First-principles data

Q: What does r2SCAN give for monoclinic Hf3Ta5C5 (hafnium tantalum carbide) [Cm] (remark: doubtful: it includes the strain energy of another functional's geometry)?
A: The ΔE_mix vs. R-3m Hf8C5 and R-3m Ta8C5 is -16.08 meV/atom.

Q: What does r2SCAN give for rhombohedral HfTa7C5 (hafnium tantalum carbide) [R3m] (remark: doubtful: it includes the strain energy of another functional's geometry)?
A: The ΔE_mix vs. R-3m Hf8C5 and R-3m Ta8C5 is -8.465 meV/atom.